DFT results

tBuOH adsorbed on bare W(110), coverage 0.88 per nm², intact
functional: r²SCAN+rVV10
shortest adsorbate–surface O–W distance: 2.20 Å
largest-magnitude change in C-O bond length on adsorption (signed): 0.053 Å
largest Δd(C-C) on adsorption: -0.012 Å